DFT results

Calculations on the reaction EtSH → SEt* + H* (by S-H scission, opening one of the surface's Si-O bonds; EtSH = ethanethiol) on SiOCH, modeled as methylated amorphous SiO2 with 2.8 Si-CH3 and 1.4 OH per nm² (in-plane cell area 1.45 nm²) with optB88-vdW//r2SCAN+rVV10 (remark: r2SCAN+rVV10 missed its lab check on barriers; one patch of a glass that a learned potential made; the slab may have a lower form) yield an activation barrier (from the adsorbed state) of 1.57 eV and a transition-state energy (relative to the separated reactants) of 0.79 eV.